HISS predicts that a neutral C interstitial in Ta2Mo3CrC6 in P3m1 (48-atom cell) has a N(E) within ~0.4 eV of EF of 0.262 states/eV per atom.
HISS gives a Ge_Nb^{0} center (6-fold site) in Nb3Ge2 in No. 127 (supercell of 30 atoms) a N(E) within ~0.4 eV of EF of 0.362 states/eV per atom.
BEEF-vdW predicts that a H_i^{0} center in AuYSi in No. 62 (supercell of 24 atoms) has a N(E) within ~0.4 eV of EF of 0.395 states/eV per atom.
r2SCAN+SOC gives RhCu8 in I4/mmm a N(E) within ~0.4 eV of EF of 0.447 states/eV per atom.
PBEsol predicts that WUN4 in No. 123 has a N(E) within ~0.4 eV of EF of 0.419 states/eV per atom.
PBEsol predicts that a neutral Zn vacancy (site 2 of 2) in TiRh4Zn2Ga in P4/mmm (32-atom cell) has a N(E) within ~0.4 eV of EF of 0.322 states/eV per atom.
r²SCAN gives a Be_Si center in η-Fe5Si3 (1/12 substitution) a N(E) within ~0.4 eV of EF of 0.662 states/eV per atom, a DOS spin polarization near EF of -59.69 %, a net μ_spin per cell of 39.07 μB and a maximum local spin moment of 2.775 μB.
HSE06 gives Cu5PtCo2 in No. 65 (remark: doubtful: the cells may be in different spin or electronic states, so their differences needn't come from the stated change) a N(E) within ~0.4 eV of EF of 0.241 states/eV per atom, a DOS spin polarization near EF of -14.59 % and a maximum local spin moment of 2.368 μB.